Ti7Br16 (space group P21/c) was studied in r²SCAN+U+rVV10, where its m_e* equals 33.00 mₑ.
Zn₅Ni₄Co (space group P4/mmm) was studied in r2SCAN meta-GGA, where its L* value equals 79, its a* coordinate in CIELAB color space equals 1, its b* value equals 12 and its CIELAB chroma C* equals 12.
TcOI₂ (space group Immm) was studied in r²SCAN+rVV10, where its V/N equals 24.9 Å3/atom.
ReLaSrN₄ (space group P2₁/m) was studied in r2SCAN meta-GGA, where its La 5d electron count per atom (filled states) equals 1.4, its occupied La 5d band center relative to the valence band maximum equals -2.21 eV, its La 4f electron count per atom (filled states) equals 0.2, its occupied La 4f band center relative to the valence band maximum equals -1.17 eV, its Re 5d electron count per atom (filled states) equals 4.2 and its occupied Re 5d band center relative to the valence band maximum equals -3.92 eV.